monoclinic HfO$_{2}$ [P2$_{1}$/c], complex of hafnium-site lanthanum and the hydrogen interstitial, net magnetization 2 μB (q = +2), 1 μB (q = +1) by HSE06 (remark: the same atoms are lower as another defect; the host also self-traps holes; such energies were too low in their lab check) -> vertical photoionization energy (hole release from charge +2) 1.55 eV
gaseous HfFCl2⁻, singlet, anion of: dichlorofluorohafnium by ωB97X-D3(BJ) -> Hf-F distance 1.922 Å, Hf-Cl distance (center to ligand) 2.396 Å, Cl-Hf-Cl angle 134 degrees, Cl-Hf-F angle 113 degrees
Ru/Ti(0001) (single adatom, 3% biaxial compression) by PBEsol (remark: the same calculation in r2SCAN+rVV10 missed its lab check on metal adatoms; the program warned about an electronic state; the clean slab's structure differs between functionals) -> adsorption energy from the free atom (negative if bound) -8.097 eV
gaseous TiMe2, name: dimethyltitanium by PBE0-D3(BJ)//ωB97X-D3(BJ) (remark: not checked against measurements) -> vertical ionization energy 6.84 eV, adiabatic ionization energy 6.68 eV, vertical electron affinity 0.41 eV, adiabatic electron affinity 0.46 eV, anion vertical detachment energy 0.46 eV
F on O's site in amorphous In-Ga-Zn oxide (In:Ga:Zn = 2:3:1), at an O site originally bonded to Ga at 1.83 Å, In at 2.01 Å, In at 2.33 Å by HSE06 (remark: a learned potential made the glass; not checked against measurements; one site in one model; the ion has left its site, so it's more like an interstitial near a neutral vacancy) -> transition level below conduction band (+1/-1) 0.01 eV
PtSi thermal ALD (PtCl2(CO)2 → SiH3CH3 pulse sequence) on PtSi(011) (Si-terminated, b < a < c), doses: 10 Pa for 2 s then 100 Pa for 10 s, with 5 s purges by a mean-field microkinetic model on RPBE//rev-vdW-DF2 (worse than guessing on published processes) (remark: this model missed its lab check; growth from the precursor alone may be false; the model has no sink for the precursor's carbon, so any that stays limits growth; some by-products' volatility is assumed; saturation is unsure, as dense layers rebuild the surface; no growth of PtSi, with solid C favoured; that may be false, as this functional puts deposition too far uphill) -> net Pt growth per cycle (200 °C) 0.00 atoms/nm², net Si growth per cycle (200 °C) 0.00 atoms/nm², net Pt growth per cycle (300 °C) 0.061 atoms/nm², net Si growth per cycle (300 °C) 0.031 atoms/nm²
clean Cu(111) surface, tricarbonyl(2,3-dimethylbutadiene)ruthenium adsorbed on a full inhibitor layer of 3-hexyne (bound by hexyne → C6H9* + ½ H2; 2.7 per nm²), in-plane cell area 1.48 nm² by rev-vdW-DF2//r²SCAN+rVV10 (remark: not checked against measurements) -> molecular adsorption energy (negative if bound) -0.52 eV
2H-WSe$_{2}$ (space group P63/mmc) with Ta replacing 4.17% of the W atoms (6.7×10²⁰ cm⁻³), layered bulk, neutral dopants in a periodic supercell, undoped r2SCAN+rVV10 lattice parameters, without SOC by TASK on r²SCAN+rVV10 geometries (remark: the same calculation in HSE06 missed its lab check) -> theoretical change in the band gap (undoped host with as many holes in jellium) 0.004 eV
wurtzite AlN doped with 16.7% Sc on the cation sites, with the dopants aligned in continuous columns along the c axis, no applied stress, Al$_{40}$Sc$_{8}$N$_{48}$ supercell, polarization reversed uniformly by way of the layered hexagonal phase by HSE06 on r²SCAN+rVV10 geometries -> theoretical band gap (at the transition state) 3.1 eV
a-In–Ga–Zn–O with cation ratio In:Ga:Zn = 5:1:6, Ga atom (neighbours O at 1.80, 1.82 and 1.86 Å; nearest metal Zn at 3.03 Å; 1.72 Å from the defect) with the most spin in its sphere at an O vacancy (charge +1; the missing O was bonded to 1 In, 1 Ga and 2 Zn; nearest metals Ga at 1.7 Å, Zn at 1.8 Å, Zn at 2.0 Å, In at 2.6 Å and Zn at 3.3 Å) by LAK on r²SCAN geometries (remark: a learned potential made the glass; this form is never the stable one in HSE06) -> net s spin on the atom (in its PAW sphere) 0.031 electrons, net p spin on the atom (in its PAW sphere) 0.063 electrons, net d spin on the atom (in its PAW sphere) 0.013 electrons
adsorbate-free Cu(111) against model SiOCH (methylated a-SiO$_{2}$, 2.8 Si-bound CH$_{3}$ and 1.4 OH per square nanometre), initial uptake of RuO4 after the inhibitor butanoic acid (100 Pa; a full layer wherever it stays), partial pressure of the precursor: 10 Pa by transition-state theory on optB88-vdW//r²SCAN+rVV10 (no better than guessing on published processes) (remark: r2SCAN+rVV10 missed its lab check on sticking probabilities; first steps on ideal surfaces, not a film's selectivity; one patch of a glass that a learned potential made; the limits are for a further step that takes 1 s or no time; the slab may have a lower form; this approach missed its lab check on selectivity; uptake on Cu(111) is rough; uptake on SiOCH may be too low) -> lower limit of log10 of the uptake rate on Cu(111) over that on SiOCH (250 °C) -1.1, lower limit of log10 of the uptake rate on Cu(111) over that on SiOCH (350 °C) -1.0, upper limit of log10 of the uptake rate on Cu(111) over that on SiOCH (250 °C) 0.5, upper limit of log10 of the uptake rate on Cu(111) over that on SiOCH (350 °C) 2.5
amorphous In-Ga oxide (In:Ga = 2:1), In atom (neighbours O at 2.11, 2.17, 2.23, 2.26, 2.38 and 2.61 Å; H at 1.86 Å; nearest metal Ga at 3.00 Å; 1.86 Å from the defect) at an O vacancy holding one H (charge -1; as H on metal; the missing O was bonded to 2 In and 1 Ga; nearest metals In at 1.4 Å, In at 1.9 Å, Ga at 2.2 Å, In at 3.4 Å and In at 3.4 Å) by HSE06 on r²SCAN geometries (remark: such values missed their lab check, which had only other elements; a learned potential made the glass; metals trap two of the electrons, and in HSE06 such forms are almost never as stable as charge +1) -> quadrupole coupling C_Q of ¹¹⁵In 249 MHz, field-gradient asymmetry η 0.72
aqueous [WO(HO2)(O2)2(H2O)]⁻, distorted pentagonal bipyramidal, singlet, ligand bound by 5 O, protonated at O; ligand, in any protonation state: peroxide by ωB97M-V/SMD//B3LYP-D4 with no outer waters (remark: a structure keeps a stray imaginary mode) -> intrinsic atomic orbital charge on W 2.04 e, mean intrinsic atomic orbital charge per O2 ligand -0.97 e, intrinsic atomic orbital charge on the HO2 ligand -0.52 e, intrinsic atomic orbital charge on the oxo ligand -0.68 e, intrinsic atomic orbital charge on the water ligand 0.10 e, intrinsic atomic orbital charge on the most positive H 0.427 e
RuCl2(CO)/RuAl(100) (Al-terminated) by rev-vdW-DF2 -> shortest bond from adsorbate Ru to surface Al 2.41 Å, shortest bond from adsorbate C to surface Al 2.43 Å, shortest bond from adsorbate O to surface Al 2.04 Å, shortest bond from adsorbate Cl to surface Al 2.27 Å, Ru-C bond length within the adsorbate 1.78 Å, C-O bond length within the adsorbate 1.24 Å
Si, complex of a substitutional germanium impurity and the nitrogen interstitial, charge 0, spin 1/2, about Cs symmetry, nucleus: Si with 4 Si at 2.37 to 2.46 Å, 3.31 Å from the atom with the most spin by HSE06 -> net spin on the atom (in its Voronoi cell) 0.052 electrons, net s spin on the atom (in its PAW sphere) 0.009 electrons, net d spin on the atom (in its PAW sphere) 0.007 electrons
the reaction 31 NiCp2(g) + 6 Si2Cl6(g) + 49 H2(g) → Ni31Si12(s) + 62 CpH(g) + 36 HCl(g) by RPBE//rev-vdW-DF2 (remark: this method missed its lab check, putting depositions too far uphill) -> electronic reaction energy -25.35 eV, reaction free energy with each gas at 1 bar (200 °C) -33.87 eV, reaction free energy with each gas at 1 bar (300 °C) -36.50 eV, reaction free energy with each gas at 1 bar (400 °C) -38.84 eV